DFT results

formula  symmetry  system  method  remark  net magnetic moment μ [μB/atom]
BiMn2Na3O6  #5  -  r2SCAN  -  0.00
MnAg2BaTe4  #23  -  PBEsol  -  0.43
AlCu2Ti  #123  ordered P4/mmm structure with 33% unlike-atom pairs  BEEF-vdW  -  0.19
Pd6FeHf  #123  -  PBEsol  not the ground state  0.54
NiLaBaSbO6  #8  cell parameters taken from BaLaNiBiO6  GAM  -  0.20
Mn2Pd8Ga  C2/m  -  vdW-DF  not the ground state  0.84
RhCoMnHf  #216  uniaxially strained by +1% along [001]  PBEsol  -  1.22
Na6CrFeSi2C2O14  Pm  +1.5% shear strain between [010] and [100]  MN12-SX  not the ground state  0.31
MnMg6As2  #189  -  HSE12s  -  0.48
Sn3VSe8  #164  under biaxial strain of -1.5% in the (0001) plane  LDA  -  0.10
Ni2MnCo3Fe2  #65  -  PBEsol  not the ground state  1.32
Fe2AgSbTe4  #121  -  r2SCAN  not the ground state  0.80